Computed values

hybrid DFT (HSE06) gives Pb2SiS4 (lead thiosilicate) in No. 11 an electron effective mass of 0.38 m0.
DFT (PBEsol) predicts that AsBiGe6 in No. 160 has a volume of 20.8 Å3/atom.
PET-MAD-S 1.6 (machine-learned potential) predicts that AlCu2F5 in No. 71 has a volume of 10.8 Å3/atom.
DFT (r2SCAN) gives Cd2HgS4Zn in No. 6 ((001) in-plane biaxial strain of -3%) a longest Hg bond length in the first coordination shell of 2.539 Å and an out-of-plane strain normal to (001) of 3.317 %.
MVS gives Mg2SnO4 (magnesium orthostannate) in No. 12 (+1.5% uniaxial deformation along [100], cell otherwise fixed) a reciprocal of the direction-averaged inverse hole effective mass of 2.188 m0.
EAM (force field) predicts that Mo3Ti in No. 166 ((11-20) in-plane biaxial strain of -1.5%) has a volume of 15.7 Å3/atom.
SevenNet-l3i5 (machine-learned potential) gives InGa6N3As4 in R3m a G_VRH of 27.12 GPa, an E_VRH of 72.41 GPa, an elastic modulus C11 of 108.3 GPa, an elastic modulus C12 of 58.38 GPa, an elastic modulus C13 of 45.47 GPa and an elastic modulus C33 of 145.6 GPa.
DFT (r2SCAN) gives Au2GeSe4Zn in No. 31 an E_f of -0.27 eV per atom.
DFT (r2SCAN) predicts that delafossite LaCuO2 in R-3m has an electron effective mass of 0.74 m0.
r2SCAN+D3(BJ) gives CCl2Lu2 in No. 164 (with the lattice vectors of Sc2CCl2) an elastic modulus C13 of 35.38 GPa, an elastic modulus C33 of 101.9 GPa, an elastic modulus C44 of 23.47 GPa and a ν_VRH of 0.273.
QSGW predicts that SnSiO4 in Cmmm has a calculated lowest direct bandgap of 5.848 eV.
r2SCAN-L predicts that BO4W in No. 82 has a volume of 15.6 Å3/atom.
DFT (r2SCAN) predicts that chalcopyrite MgSiAs2 in I-42d (-1.5% biaxial strain in the (100) plane) has a lowest photon energy hν with α ≥ 10 μm⁻¹ of 2.644 eV, a reflectance R at λ = 589 nm of 30.83 %, a refractive index at a wavelength of 589 nm of 3.497, an extinction coefficient at 589 nm of 0.005, a refractive index at a wavelength of 193 nm of 1.621 and an extinction coefficient at 193 nm of 2.465.
PET-OMat-S (machine-learned potential) predicts that C4VZr4 in No. 87 has a lowest zone-center optical phonon frequency (negative if imaginary) of 199.7 cm^-1.
N12 predicts that AgCu2PTe4 in I-42m has an elastic modulus C44 of 28.53 GPa, a ν_VRH of 0.329, a longitudinal wave velocity of the polycrystalline aggregate of 3.633 km/s, a polycrystalline transverse sound velocity of 1.835 km/s and an elastic Debye temperature θD of 205.4 K.
DFT (PBEsol) gives AgAu8 in No. 139 (remark: without LO-TO splitting) a highest Γ-point phonon frequency of 151 cm^-1.